With r2SCAN+rVV10, we obtain for initially bare (111)-oriented bixbyite In₂O₃ after a surface uptake of 2.3 × 10¹⁴ H atoms/cm² (simulation cell with a 1.78 nm² cross-section parallel to the surface) (remark: electrons probably enter the slab's conduction band, so it's sensitive to the cell and method) a shift of the vacuum level from the unmodified surface (against the potential deep in the slab) of -0.81 eV.
Calculations on an O atom (bonded to 1 Ga and 2 Zn; to 1 Ga and 3 Zn without the defect; 3.63 Å from the defect) at interstitial H (charge -1; as a hydroxyl; nearest metals In at 2.4 Å, Zn at 2.5 Å, In at 2.6 Å, Zn at 2.6 Å and Ga at 3.5 Å) in amorphous mixed oxide of indium, gallium and zinc in the atomic proportions 1:1:4 with r²SCAN (remark: not checked against measurements; a learned potential made the glass; it may ionize in a larger cell; metals trap two of the electrons, and in HSE06 such forms are almost never as stable as charge +1; without the cell's charged background, about 0.2 eV higher per unit of positive charge; with the core hole its sign may differ) yield an initial-state O 1s binding-energy shift (relative to its element's mean in the defect-free film) of -0.28 eV and an initial-state O 1s binding-energy shift (relative to the same atom without the defect) of -0.30 eV.
Calculations on the gas-phase dissociative ionization e⁻ + Ru(acac)2 → Ru(acac)⁺ + acac + 2 e⁻ (acac: acetylacetonato) with PBE0-D3(BJ)//ωB97X-D3(BJ) (remark: not checked against measurements) yield a thermochemical threshold energy at 0 K of 10.93 eV.
With r2SCAN+rVV10, we obtain for the reaction PhSH → SPh* + H* (by S-H scission, opening one of the surface's Si-O bonds; PhSH = benzenethiol) on amorphous SiO₂ surface bearing 4.1 OH groups per nm² (cell footprint 1.45 nm²) (remark: not checked against measurements; one patch of a glass that a learned potential made; the slab has a lower form) a reaction energy (from the separated reactants to the adsorbed products) of 0.10 eV.